Simulation summary

| crystal | space group | case | functional | remark | result |
|---|---|---|---|---|---|
| H-transfer step from adsorbed CH₃CH(CH₃)OH to the Ni(111) surface, CH₃CH(CH₃)OH* → CH₃C(CH₃)OH* + H* | - | - | RPBE//rev-vdW-DF2 | - | forward barrier Ea,fwd, referenced to the adsorbed reactant 1.13 eV; transition-state level on the energy profile, with the gas-phase reactant as zero 1.21 eV |
| amorphous InGaZnO₄ | - | O atom (bonded to 1 Ga and 2 Zn; 3.84 Å from the defect) at an O vacancy holding two H (charge +2; as one H on metal and a hydroxyl; the missing O was bonded to 2 In and 1 Zn; nearest metals In at 2.0 Å, In at 2.3 Å, Zn at 2.7 Å, Ga at 3.4 Å and Ga at 3.6 Å) | LAK on r²SCAN geometries | such values missed their lab check; a learned potential made the glass; the structure isn't a minimum in HSE06 | electric quadrupole coupling constant C_Q of the O-17 nucleus 4.30 MHz |
| Cu2O(100) with 5.6 bridging OH per nm² (a model of copper's native oxide) | - | aniline adsorbed, 1.43 nm² cell | transition-state theory on rev-vdW-DF2//r²SCAN+rVV10 | not checked against measurements | activation energy for molecular desorption from the Arrhenius equation at 250 °C 0.65 eV; log10 of the rate constant for non-dissociative desorption in s⁻¹ at 150 °C 9.6; log10 of the rate constant for non-dissociative desorption in s⁻¹ at 250 °C 11.1; log10 of the rate constant for non-dissociative desorption in s⁻¹ at 350 °C 12.1; log10 of the rate constant for non-dissociative desorption in s⁻¹ at 450 °C 12.8 |
| clean NiAl(110) surface | - | surface Ni atom (bonded to H, 6 Al and 3 Ni, and to Se of the adsorbate; 0.1 Å below the adsorbate-free surface's top heavy atom; one of 2 alike) beside reacted H2Se (split into Se (on Al and Ni) and 2 × H (on Ni)), coverage 1.08 per nm² | r²SCAN on r²SCAN+rVV10 geometries | other products may be lower | Bader atomic charge q(Ni) in the electronic ground state -1.15 e; Bader charge on core-ionised Ni, counting the hole's positive charge -0.48 e |
| Bi₂Se₃ monolayer on a polar single-layer α-In₂Se₃ substrate | - | 1×1 on 1×1 cells, the polar layer strained to fit, the polar layer's dipole towards Bi2Se3, which lies on its fourfold side | rev-vdW-DF2 | not checked against measurements | conduction band minimum of Bi₂Se₃ relative to the vacuum level below the polar layer -6.356 eV |
| amorphous Ga-Zn oxide (Ga:Zn = 1:5) | - | Zn atom (bonded to 4 O; 3.62 Å from the defect) at an O vacancy (charge 0; the missing O was bonded to 2 Ga and 1 Zn; nearest metals Ga at 1.4 Å, Ga at 1.6 Å, Zn at 1.7 Å, Zn at 3.3 Å and Zn at 3.4 Å) | DFT (r2SCAN) | not checked against measurements; a learned potential made the glass; with the core hole its sign may differ | ΔEB(Zn 1s, initial state) with respect to the pristine-film Zn average 0.13 eV; initial-state Zn 1s core-level binding energy shift relative to the same atom in the defect-free structure -0.02 eV |
| gaseous CrS2 | - | name: chromium disulfide | B2GP-PLYP-D3(BJ)//ωB97X-D3(BJ) | not checked against measurements; an electronic state is unsure | ionisation energy (vertical) 8.41 eV; first adiabatic ionization energy (cation relaxes to a rearranged structure) 6.11 eV |
| gaseous SiMe3(SMe) | - | name: (methanethiolato)trimethylsilane | ωB97X-D3(BJ) | - | Hirshfeld atomic charge of Si 0.35 e; charge per CH3 ligand (Hirshfeld) -0.07 e; Hirshfeld charge on the methanethiolato ligand -0.11 e |
| gas-phase dissociative ionization e⁻ + LaCl2(SMe) → LaCl(SMe) + Cl⁺ + 2 e⁻ | - | - | PBE0-D3(BJ)//ωB97X-D3(BJ) | not checked against measurements | thermochemical reaction threshold ΔE(0 K) 18.24 eV |
| an isolated pair of neutral Mo and Os atoms | - | lowest electronic state found, relative to the separate atoms | scalar-relativistic LDA | not checked against measurements; lacks spin-orbit coupling, which matters here | pair interaction energy at an interatomic distance of 1.8 Å -4.952 eV; pair interaction energy at an interatomic distance of 2 Å -6.253 eV |
| amorphous In-Ga-Zn-O (In:Ga:Zn = 1:3:2) | - | O atom (of a hydroxyl; neighbours Zn at 2.02 Å (which has 4 O), Ga at 2.14 Å (6 O), In at 2.28 Å (5 O); H at 0.972 Å; 0.97 Å from the defect) at interstitial H (charge +1; as a hydroxyl; nearest metals Zn at 2.4 Å, Zn at 2.5 Å, Ga at 2.6 Å, Zn at 2.7 Å and In at 2.7 Å), 1 eV broadening, energy scale calibrated to ZnO's measured peak | r²SCAN with half a core hole | not checked against measurements; a learned potential made the glass | O K-edge XAS peak cross-section (1st of 3 peaks) 1.26 Mb; O K-edge XAS peak cross-section (peak 2 of 3) 1.19 Mb; oxygen K-edge X-ray absorption cross section at peak 3 of 3 0.80 Mb |
| the gas-phase reaction Al(C2H5)Br2 → AlHBr2 + C2H4 | - | - | CCSD(T)//PBE0-D3(BJ) | the same calculation in ωB97M-V missed its lab check on main-group barriers | ΔH‡_298 (single step) 154.3 kJ/mol |
| CH3C(C)(CH3)NH2 adsorbed on Ir(111) | - | - | optB88-vdW//rev-vdW-DF2 | the same calculation in rev-vdW-DF2 missed its lab check | ΔEf (vs. CH₄(g), NH₃(g), H₂(g)) 1.97 eV |
| perovskite-type SrTiO₃ | - | (110) film clamped to the lattice of SrVO3, space group Imm2, pseudocubic axes a ≤ b | DFT (PBEsol) | the same calculation in PBEsol on the r2SCAN+rVV10 structure missed its lab check | a-axis high-frequency permittivity ε∞ 6.26; high-frequency dielectric constant along b 6.27; high-frequency dielectric constant along c 6.30 |
| [Cu(CN)₂(H₂O)₂]⁻(aq) | - | roughly seesaw, singlet, ligand bound by 2 C; ligand, in any protonation state: cyanide | ωB97M-V/SMD//B3LYP-D4 with no outer waters | - | Cu–C(ligand) Wiberg bond index 0.40 |
| single Na atom on free-standing monolayer 1H-TaS₂ with a single Ta vacancy | - | - | RPBE on rev-vdW-DF2 geometries | not checked against measurements | through-sheet diffusion barrier from where the atom lands 0.82 eV |
| CF/α-cristobalite SiO₂(101), single-silanol density 4.9 nm⁻² | - | coverage 0.61 per nm², intact | r²SCAN+rVV10 | at best metastable, as a reacted form is lower in r2SCAN+rVV10 | Q_Bader(adsorbate), net -0.06 e; vacuum level shift upon adsorption 0.12 eV; adsorbate spin magnetic moment from Hirshfeld partitioning (absolute value) 0.88 μ_B |
| freestanding (110)-oriented rutile TiO₂ (P42/mnm) film 4 cation layers thick | - | 2×1 cell, with 4 HF taken up on each face per 38 Å² cell | one-shot HSE06 on r²SCAN+rVV10 orbitals and geometries | this method missed its lab check; some molecules are loosely bound and turn easily; sensitive to the arrangement of H; the k-mesh can miss a band edge | mean bulk-based ionization potential (IP) of the top and bottom surfaces 8.92 eV |
| hcp Ru (41-54) twin boundary | - | - | r²SCAN + Landauer transport | this method missed its lab check | resistance–area product (RA) 0.624 fΩ m²; mean electron reflectance 50.1 %; area-normalised Landauer conductance, G/A 0.8030 ×10¹⁵ S/m² |
| gas-phase formation of Nb(SiH₃)F₄ and SiH₃F from NbF₅ and Si₂H₆ by silylation | - | - | transition-state theory with Eckart tunneling on PBE0-D3(BJ)//ωB97X-D3(BJ) | not checked against measurements; part of the path wasn't followed, so the barrier may be higher | log10 of the high-pressure-limit rate constant (cm³ molecule⁻¹ s⁻¹) at 100 °C -27.9; log10 of the high-pressure-limit rate constant (cm³ molecule⁻¹ s⁻¹) at 200 °C -25.1; log10 of the high-pressure-limit rate constant (cm³ molecule⁻¹ s⁻¹) at 300 °C -23.2; log10 of the high-pressure-limit rate constant (cm³ molecule⁻¹ s⁻¹) at 400 °C -21.9 |
| asymmetric 104° (2 -3 5)/(-1 0 -1) GB in MnP-type NiSi with interstitial O | - | site ranked 3 of 156 from the most stable by a learned potential, 0.79 solute atoms per nm² | LAK + Landauer transport | the same calculation in r2SCAN missed its lab check on pure metals' clean boundaries; the solute changed the boundary's structure; may depend on the cell's size; may not be converged | excess specific resistance relative to the clean boundary -0.25 fΩ m²; resistance–area product (RA) 1.76 fΩ m²; mean electron reflectance with the (2 -3 5) grain as the incident side 49.4 %; mean electron reflectance with the (-1 0 -1) grain as the incident side 52.9 %; area-normalised Landauer conductance, G/A 0.2907 ×10¹⁵ S/m² |
| amorphous In-Ga-Zn-O (In:Ga:Zn = 10:1:1) | - | Ga atom (with a share of the trapped electrons; neighbours O at 1.85 and 1.86 Å; nearest metal In at 2.90 Å; 2.86 Å from the defect) at an O vacancy holding one H (charge -1; as H on metal; the missing O was bonded to 3 In; nearest metals In at 2.1 Å, In at 2.2 Å, In at 2.4 Å, Ga at 2.9 Å and In at 3.5 Å) | HSE06 on r²SCAN geometries | such values missed their lab check; a learned potential made the glass; it may ionize in a larger cell; metals trap two of the electrons, and in HSE06 such forms are almost never as stable as charge +1; includes a lasting rearrangement of the glass | ⁷¹Ga quadrupole coupling constant (C_Q) 53.3 MHz; asymmetry ηQ of the quadrupole coupling tensor 0.04 |
| BaPtIn₂ | Cmcm, no. 63 | r2SCAN structure, axes a < c < b | r²SCAN + SOC | - | ballistic conductance per unit area across the (001) plane 0.328 ×10¹⁵ S/m²; ballistic conductance per unit area across the (100) plane 0.344 ×10¹⁵ S/m²; ballistic conductance per unit area across the (010) plane 0.295 ×10¹⁵ S/m²; ballistic conductance per unit area across the (110) plane 0.334 ×10¹⁵ S/m²; ballistic conductance per unit area across the (101) plane 0.337 ×10¹⁵ S/m²; ballistic conductance per unit area across the (011) plane 0.341 ×10¹⁵ S/m² |
| antipolar orthorhombic Pbca Hf₀.₂₅Zr₀.₇₅O₂ with an uncompensated oxygen-vacancy concentration of 4.69% of O sites | - | stress-free, one quasi-random Zr24Hf8O61 cell | DFT (r2SCAN) | not checked against measurements | calculated band gap Eg (counting any defect levels) 1.5 eV |
| C40 TaSi₂(0001)/C40 TaSi₂(0001) interface with 6.7 × 10¹⁴ Cl atoms/cm² | - | listed from the bottom up, close-packed rows parallel | PBEsol + SOC + Landauer transport | the same calculation in r2SCAN missed its lab check on sharp joins of pure metals; an idealized interface | resistance–area product (RA) 9.25 fΩ m²; mean electron reflectance 75.8 %; area-normalised Landauer conductance, G/A 0.08194 ×10¹⁵ S/m² |
| Ga-Zn-O in the amorphous phase (Ga:Zn at. ratio 2:1) | - | Ga atom (neighbours O at 1.91, 1.92, 2.11 and 2.17 Å; H at 1.54 Å; nearest metal Ga at 2.83 Å; 1.54 Å from the defect) at an O vacancy holding one H (charge -1; as H on metal; the missing O was bonded to 3 Ga; nearest metals Ga at 1.4 Å, Ga at 1.6 Å, Ga at 2.2 Å, Ga at 3.4 Å and Zn at 3.4 Å) | HSE06 ΔSCF on r²SCAN geometries | not checked against measurements; a learned potential made the glass; metals trap two of the electrons, and in HSE06 such forms are almost never as stable as charge +1; without the cell's charged background, about 0.2 eV higher per unit of positive charge | EB(Ga 2p) − ⟨EB(Ga 2p, defect-free film)⟩ 0.00 eV |
| Mo(110) (clean surface) | - | reaction Mo(CO)6 → Mo(CO)5* + CO* at a full inhibitor layer of trimethoxy(phenyl)silane (bound by SiPh(OMe)3 → SiC9H13O3* + ½ H2; 1.3 per nm²), less one molecule per cell,, 1.54 nm² cell | rev-vdW-DF2//r²SCAN+rVV10 | not checked against measurements | ΔE_rxn (separated reactants → adsorbed products) -5.74 eV |
| amorphous Al2O3 with 7.2 OH per nm² | - | reaction O-H* + WCl5 → O-WCl4* + HCl at a full inhibitor layer of acetylacetone (enol) (bound by Hacac + OH* → C5H7O2* + H2O; 3.6 per nm²), less one molecule per cell,, 1.11 nm² cell, gas at 10 Pa | transition-state theory on rev-vdW-DF2//r²SCAN+rVV10 | not checked against measurements; a product has no bond to the surface, and might desorb; a surface atom is drawn up, over an unknown barrier; from a constrained structure, not a true saddle; one patch of a glass that a learned potential made; the slab has a lower form; the top may be a constrained point on the way into the layer; with estimated vibrations | log10 kr (reverse reaction, kr in s⁻¹) at 400 °C 2.5 |
| tetragonal perovskite BTO | - | Hf-on-Ba substitution (HfBa) | DD-RSH-CAM | the perfect host is probably unstable at 0 K | zero-phonon transition energy for hole capture by the q = +1 defect 3.63 eV; relaxation energy for hole capture in charge state +1 1.30 eV; ⟨ħω⟩ (h⁺ capture, initial q = +1) 79 meV; lower bound on the HR factor for hole capture at charge +1 16.4; classical barrier for nonradiative hole capture in charge state +1 1.04 eV; luminescence peak if a centre of charge +1 captures a hole radiatively 2.33 eV |
| gas-phase abstraction Ru(cymene)(tmm) + CH3 → Ru(cyclo[C(C(CH3)2)CHCHC(CH3)CHCH])(tmm) + CH4 | - | cymene: p-cymene, tmm: trimethylenemethane | ωB97X-D3(BJ) | - | activation entropy ΔS‡ at 298 K and 1 bar for the doublet pathway from isolated reactants -141.5 J/(mol K); ΔZPVE from the separated reactants to the doublet TS -3.4 kJ/mol |
| ZnO (space group P6_3mc) doped with 8.8×10²⁰ cm⁻³ of Mo replacing 2.08% of the Zn atoms | - | periodic array of neutral dopants, at the undoped r2SCAN lattice, no spin-orbit coupling | DFT (r2SCAN) | not checked against measurements; the Fermi level is uncertain | EF − E_CBM 1.441 eV |
| GaAs | F-43m | Cu on Ga's site at the As core of the 90° Shockley partial, Burgers vector 1/6⟨112⟩, line along ⟨110⟩, glide plane (111), core structure: glide set, with the double-period reconstruction, one defect per 16.0 Å of line | dielectric-dependent r²SCAN hybrid on r²SCAN geometries | the same calculation in r2SCAN missed its lab check in Si; includes the potential of a charged line, which depends on the cell | Eb to the dislocation (q = -2, Eb > 0 attractive) 1.17 eV |